First-principles data

We ran hybrid DFT (HSE06) on a thin (100)-oriented layer of MoW2Ta3 (roughly 8 angstroms thick, using the ordered phase's crystallographic axes, outermost tungsten atoms replaced by cobalt) and found that its work function is 4.0 eV.
We ran r2SCAN+D4+SOC on a (001)-oriented surface of MgBaS2 [Pmmn, No. 59] (film 9.4 angstroms in thickness) (remark: doubtful: it includes the strain energy of another functional's geometry) and found that its surface energy is 0.5 J/m².
We ran hybrid DFT (HSE06) on a (100)-oriented surface of Zn2Zr4S [C2/m, No. 12] (film 13.3 angstroms in thickness) (remark: doubtful: it includes the strain energy of another functional's geometry) and found that its surface energy is 1.9 J/m².
When a thin (001)-oriented layer of Al2NiTi (approximately 12 Å thick, indexed in the unit cell of the ordered structure) is calculated with DFT (r2SCAN), the density of states within about 0.2 eV of the Fermi level is 0.706 states/eV per atom.